amorphous In-Ga-Zn-O (In:Ga:Zn = 1:3:6), O atom (bonded to 1 Ga and 2 Zn; 2.01 Å from the defect) at interstitial H (charge -1; as a hydroxyl; nearest metals Zn at 2.5 Å, Zn at 2.6 Å, Zn at 2.7 Å, Ga at 2.8 Å and Ga at 2.8 Å) by r2SCAN (remark: such values missed their lab check; a learned potential made the glass; metals trap two of the electrons, and in HSE06 such forms are almost never as stable as charge +1) -> ¹⁷O C_Q 5.06 MHz, asymmetry parameter of the nuclear quadrupole interaction 0.62
a-InGaZnO4 obtained at a quenching rate of 270 K ps⁻¹, O atom (bonded to 1 In and 2 Ga; 3.15 Å from the defect) at an O vacancy (charge +2; the missing O was bonded to 1 In, 1 Ga and 1 Zn; nearest metals Ga at 1.7 Å, Zn at 2.4 Å, In at 2.9 Å, Zn at 3.1 Å and In at 3.6 Å) by LAK on r2SCAN geometries (remark: such values missed their lab check; a learned potential made the glass; the structure isn't a minimum in HSE06) -> ¹⁷O C_Q 5.14 MHz
amorphous In-Ga mixed oxide with a molar In-to-Ga ratio of 3:1, O atom (bonded to 2 In and 1 Ga at 1.79 to 2.12 Å), defect-free, quenched sample 2 by HSE06 on r2SCAN geometries (remark: such values missed their lab check; a learned potential made the glass) -> ¹⁷O C_Q 4.79 MHz
amorphous In-Ga-Zn-O (In:Ga:Zn = 3:1:2), O atom (bonded to 1 In and 3 Zn; 3.60 Å from the defect) at an O vacancy holding one H (charge -1; as H on metal; the missing O was bonded to 2 In and 1 Ga; nearest metals In at 2.0 Å, In at 2.3 Å, Ga at 2.4 Å, Ga at 3.0 Å and Zn at 3.5 Å) by LAK on r2SCAN geometries (remark: such values missed their lab check; a learned potential made the glass; metals trap two of the electrons, and in HSE06 such forms are almost never as stable as charge +1) -> ¹⁷O C_Q 2.87 MHz
amorphous In-Ga-Zn-O (In:Ga:Zn = 2:2:1), O atom (bonded to 3 In; 3.49 Å from the defect) at interstitial H (charge -1; as a hydroxyl; nearest metals In at 2.5 Å, Zn at 2.5 Å, In at 2.9 Å, Zn at 3.0 Å and In at 3.2 Å) by r2SCAN (remark: such values missed their lab check; a learned potential made the glass; metals trap two of the electrons, and in HSE06 such forms are almost never as stable as charge +1; includes a lasting rearrangement of the glass) -> ¹⁷O C_Q 5.50 MHz, asymmetry parameter of the nuclear quadrupole interaction 0.11
amorphous In-Zn mixed oxide with a molar In-to-Zn ratio of 1:1, O atom (bonded to 1 In and 3 Zn; 3.83 Å from the defect) at interstitial H (charge -1; as a hydroxyl; nearest metals Zn at 2.4 Å, Zn at 2.4 Å, Zn at 2.5 Å, In at 2.7 Å and In at 3.0 Å) by LAK on r2SCAN geometries (remark: such values missed their lab check; a learned potential made the glass; it may ionize in a larger cell; metals trap two of the electrons, and in HSE06 such forms are almost never as stable as charge +1) -> ¹⁷O C_Q -2.08 MHz
amorphous In-Ga-Zn-O (In:Ga:Zn = 4:2:3), O atom (bonded to 3 In; 3.66 Å from the defect) at interstitial H (charge -1; as a hydroxyl; nearest metals Ga at 2.2 Å, Zn at 2.2 Å, Ga at 2.5 Å, Zn at 2.6 Å and In at 3.1 Å) by LAK on r2SCAN geometries (remark: such values missed their lab check; a learned potential made the glass; metals trap two of the electrons, and in HSE06 such forms are almost never as stable as charge +1; includes a lasting rearrangement of the glass) -> ¹⁷O C_Q 4.87 MHz
amorphous In-Ga mixed oxide with a molar In-to-Ga ratio of 1:1, O atom (bonded to 2 In and 1 Ga; to 3 In and 1 Ga without the defect; 1.67 Å from the defect) at an O vacancy (charge +2; the missing O was bonded to 3 In; nearest metals In at 1.9 Å, In at 2.3 Å, In at 2.4 Å, In at 3.1 Å and Ga at 3.2 Å) by HSE06 on r2SCAN geometries (remark: such values missed their lab check; a learned potential made the glass; the sign means little, as η is near 1) -> ¹⁷O C_Q 4.87 MHz
non-crystalline In2O3, O atom (bonded to 4 In at 2.10 to 2.22 Å), defect-free, quenched sample 2 by LAK on r2SCAN geometries (remark: such values missed their lab check; a learned potential made the glass) -> ¹⁷O C_Q -0.76 MHz
amorphous In-Zn mixed oxide with a molar In-to-Zn ratio of 1:3, O atom (bonded to 2 In and 2 Zn; 3.65 Å from the defect) at interstitial H (charge -1; as a hydroxyl; nearest metals Zn at 2.6 Å, In at 2.7 Å, In at 2.8 Å, Zn at 2.9 Å and Zn at 2.9 Å) by HSE06 on r2SCAN geometries (remark: such values missed their lab check; a learned potential made the glass; it may ionize in a larger cell; metals trap two of the electrons, and in HSE06 such forms are almost never as stable as charge +1) -> ¹⁷O C_Q 4.18 MHz
amorphous In-Ga oxide (In:Ga = 1:5), O atom (bonded to 3 Ga at 1.84 to 2.00 Å), defect-free, quenched sample 1 by r2SCAN with semicore states (remark: such values missed their lab check; a learned potential made the glass) -> ¹⁷O C_Q 4.31 MHz
amorphous In-Ga-Zn oxide (In:Ga:Zn = 1:1:4), O atom (bonded to 1 In and 3 Zn; 2.84 Å from the defect) at an O vacancy holding one H (charge -1; as H on metal; the missing O was bonded to 1 In and 3 Zn; nearest metals Ga at 1.5 Å, In at 1.8 Å, Zn at 2.5 Å, Zn at 2.6 Å and Zn at 3.3 Å) by r2SCAN (remark: such values missed their lab check; a learned potential made the glass; metals trap two of the electrons, and in HSE06 such forms are almost never as stable as charge +1) -> ¹⁷O C_Q -1.71 MHz, asymmetry parameter of the nuclear quadrupole interaction 0.80
amorphous In-Ga-Zn-O (In:Ga:Zn = 2:3:1), O atom (bonded to 2 Ga and 1 Zn; 2.72 Å from the defect) at an O vacancy holding two H (charge 0; as two H on metals; the missing O was bonded to 1 In and 2 Ga; nearest metals Ga at 1.8 Å, In at 2.1 Å, Ga at 2.5 Å, Zn at 3.3 Å and Ga at 3.4 Å) by LAK on r2SCAN geometries (remark: such values missed their lab check; a learned potential made the glass) -> ¹⁷O C_Q 5.21 MHz
amorphous In-Ga-Zn oxide (In:Ga:Zn = 10:1:1), O atom (bonded to 3 In and 1 Zn; 3.54 Å from the defect) at interstitial H (charge +1; as a hydroxyl; nearest metals In at 2.6 Å, In at 2.6 Å, Ga at 2.7 Å, In at 3.1 Å and Zn at 3.2 Å) by HSE06 on r2SCAN geometries (remark: such values missed their lab check; a learned potential made the glass) -> ¹⁷O C_Q -2.90 MHz
amorphous In-Ga-Zn-O (In:Ga:Zn = 5:1:6), O atom (bonded to 1 In and 3 Zn; 3.11 Å from the defect) at an O vacancy holding one H (charge -1; as H on metal; the missing O was bonded to 1 In, 1 Ga and 2 Zn; nearest metals Zn at 2.0 Å, In at 2.1 Å, Zn at 2.3 Å, Ga at 2.4 Å and Zn at 2.9 Å) by LAK on r2SCAN geometries (remark: such values missed their lab check; a learned potential made the glass; it may ionize in a larger cell; metals trap two of the electrons, and in HSE06 such forms are almost never as stable as charge +1) -> ¹⁷O C_Q 2.10 MHz
amorphous In-Zn mixed oxide with a molar In-to-Zn ratio of 2:1, O atom (bonded to 4 In; 3.25 Å from the defect) at interstitial H (charge -1; as a hydroxyl; nearest metals Zn at 2.3 Å, Zn at 2.5 Å, In at 2.7 Å, In at 2.9 Å and In at 2.9 Å) by LAK on r2SCAN geometries (remark: such values missed their lab check; a learned potential made the glass; it may ionize in a larger cell; metals trap two of the electrons, and in HSE06 such forms are almost never as stable as charge +1; includes a lasting rearrangement of the glass; the sign means little, as η is near 1) -> ¹⁷O C_Q 1.14 MHz
amorphous In-Ga-Zn-O (In:Ga:Zn = 1:3:2), O atom (bonded to 2 Ga and 1 Zn; 3.52 Å from the defect) at an O vacancy holding one H (charge +1; as H on metal; the missing O was bonded to 1 In, 1 Ga and 1 Zn; nearest metals Zn at 1.8 Å, In at 2.2 Å, Ga at 2.7 Å, Zn at 3.3 Å and Zn at 3.7 Å) by HSE06 on r2SCAN geometries (remark: such values missed their lab check; a learned potential made the glass) -> ¹⁷O C_Q 5.22 MHz
amorphous In-Ga-Zn oxide (In:Ga:Zn = 4:1:1), O atom (bonded to 2 In and 2 Ga at 1.88 to 2.63 Å), defect-free, quenched sample 2 by LAK on r2SCAN geometries (remark: such values missed their lab check; a learned potential made the glass) -> ¹⁷O C_Q 3.89 MHz
amorphous In-Ga-Zn-O (In:Ga:Zn = 3:2:1), O atom (bonded to 3 In and 1 Ga; 3.86 Å from the defect) at interstitial H (charge -1; as H on metal; nearest metals Ga at 1.8 Å, In at 2.0 Å, Zn at 2.4 Å, In at 2.5 Å and Ga at 2.8 Å) by HSE06 on r2SCAN geometries (remark: such values missed their lab check; a learned potential made the glass; usually not the lowest form at this charge; includes a lasting rearrangement of the glass) -> ¹⁷O C_Q 2.00 MHz
amorphous In-Ga-Zn-O (In:Ga:Zn = 1:2:1), O atom (bonded to 1 In, 1 Ga and 1 Zn; 2.75 Å from the defect) at interstitial H (charge +1; as a hydroxyl; nearest metals Zn at 2.4 Å, Ga at 2.4 Å, In at 2.4 Å, Ga at 2.8 Å and In at 2.8 Å) by HSE06 on r2SCAN geometries (remark: such values missed their lab check; a learned potential made the glass) -> ¹⁷O C_Q 5.73 MHz
amorphous Ga-Zn mixed oxide with a molar Ga-to-Zn ratio of 1:1, O atom (neighbours Ga at 1.83 Å (which has 4 O), Ga at 1.91 Å (3 O), Zn at 1.95 Å (4 O); 2.62 Å from the defect) at interstitial H (charge -1; as H on metal; nearest metals Ga at 1.6 Å, Zn at 2.4 Å, Ga at 3.0 Å, Ga at 3.2 Å and Zn at 3.3 Å) by r2SCAN (remark: such values missed their lab check; a learned potential made the glass; usually not the lowest form at this charge) -> ¹⁷O C_Q -4.47 MHz, asymmetry parameter of the nuclear quadrupole interaction 0.86
amorphous In-Ga-Zn-O (In:Ga:Zn = 3:1:1), O atom (bonded to 2 In and 1 Zn at 2.09 to 2.12 Å), defect-free, quenched sample 1 by HSE06 on r2SCAN geometries (remark: such values missed their lab check; a learned potential made the glass) -> ¹⁷O C_Q -2.30 MHz
amorphous In-Ga-Zn-O (In:Ga:Zn = 2:1:1), O atom (bonded to 4 In at 2.11 to 2.28 Å), defect-free, quenched sample 4 by r2SCAN (remark: such values missed their lab check; a learned potential made the glass; the sign means little, as η is near 1) -> ¹⁷O C_Q 2.48 MHz, asymmetry parameter of the nuclear quadrupole interaction 0.98